DFT results

compound  system  theory  remark  result
clean Cu(111) surface  (cyclopentadienyl)tris(dimethylamido)hafnium adsorbed on a full inhibitor layer of hexanethiol (bound by HexSH → C6H13S* + ½ H2; 6.1 per nm²), less one molecule per cell,, 1.48 nm² cell  transition-state theory on optB88-vdW//r2SCAN+rVV10  not checked against measurements; with estimated vibrations  lg(k_des/s⁻¹), molecular desorption, T = 150 °C 10.5; lg(k_des/s⁻¹), molecular desorption, T = 250 °C 12.2
amorphous SiO2 with 4.1 OH/nm²  tricarbonyl(2,3-dimethylbutadiene)ruthenium adsorbed on a full inhibitor layer of acetic acid (bound by AcOH + OH* → C2H3O2* + H2O; 3.4 per nm²), 1.45 nm² cell  transition-state theory on rev-vdW-DF2//r2SCAN+rVV10  not checked against measurements; one patch of a glass that a learned potential made; the slab has a lower form; with estimated vibrations  lg(k_des/s⁻¹), molecular desorption, T = 150 °C 12.2
β-Si3N4(0001) with 6.0 Cl and 6.0 NH per nm²  (dimethylamino)trimethylsilane adsorbed, 1.50 nm² cell  transition-state theory on ωB97M-V//r2SCAN+rVV10  not checked against measurements  lg(k_des/s⁻¹), molecular desorption, T = 150 °C 12.1; lg(k_des/s⁻¹), molecular desorption, T = 250 °C 12.9
amorphous Al2O3 with 7.2 OH/nm²  H2 adsorbed on a full inhibitor layer of ethanethiol (bound by EtSH + OH* → C2H5S* + H2O; 4.5 per nm²), 1.11 nm² cell  transition-state theory on rev-vdW-DF2//r2SCAN+rVV10  r2SCAN+rVV10 missed its lab check on layers' densities and losses; one patch of a glass that a learned potential made; the slab has a lower form  lg(k_des/s⁻¹), molecular desorption, T = 350 °C 13.1; lg(k_des/s⁻¹), molecular desorption, T = 450 °C 13.0
clean Mo(110) surface  H2 adsorbed on a full inhibitor layer of aniline (bound by aniline → C6H6N* + ½ H2; 2.6 per nm²), 1.54 nm² cell  transition-state theory on optB88-vdW//r2SCAN+rVV10  r2SCAN+rVV10 missed its lab check on layers' densities and losses  lg(k_des/s⁻¹), molecular desorption, T = 150 °C 12.4; lg(k_des/s⁻¹), molecular desorption, T = 250 °C 12.4; lg(k_des/s⁻¹), molecular desorption, T = 350 °C 12.3; lg(k_des/s⁻¹), molecular desorption, T = 450 °C 12.3
Si(100) (2×1) reconstructed surface with every dimer atom capped by one H  GeH4 adsorbed, 1.18 nm² cell  transition-state theory on HSE06-D3(BJ)//r2SCAN+rVV10  not checked against measurements  lg(k_des/s⁻¹), molecular desorption, T = 150 °C 11.9; lg(k_des/s⁻¹), molecular desorption, T = 250 °C 12.4; lg(k_des/s⁻¹), molecular desorption, T = 350 °C 12.6; lg(k_des/s⁻¹), molecular desorption, T = 450 °C 12.8
bare (100) face of TiN  bis(ethylcyclopentadienyl)ruthenium adsorbed on a full inhibitor layer of butanethiol (bound by BuSH → C4H9S* + ½ H2; 5.6 per nm²), less one molecule per cell,, 1.78 nm² cell  transition-state theory on r2SCAN+rVV10  not checked against measurements; the reference layer relaxed to a lower form; with estimated vibrations  lg(k_des/s⁻¹), molecular desorption, T = 150 °C 12.2
4H-SiC(0001), with one OH on each top Si atom  MoF6 adsorbed, 0.98 nm² cell  transition-state theory on rev-vdW-DF2//r2SCAN+rVV10  not checked against measurements; an electron probably moves on adsorption; on the hexagonally stacked one of this polytype's two terraces  lg(k_des/s⁻¹), molecular desorption, T = 150 °C 12.9